DFT results

[DFT-r2SCAN] La2AgMnSe5 in Cmcm: shear modulus = 23.6 GPa, Young's modulus = 63.2 GPa, Poisson ratio = 0.34, density = 6.34 g/cm³, hydrostatic bulk modulus = 66.0 GPa, universal anisotropy index = 0.26